Crystal, Space group, Functional, Refractive index at 31° from [001] at a wavelength of 589 nm, RI at 589 nm (along b), RI at 589 nm (vibration direction 14° from a)
AlBr₄Tl, P2/c, r2SCAN shifted to the HSE06 gap+SOC, 1.92, 1.96, 1.97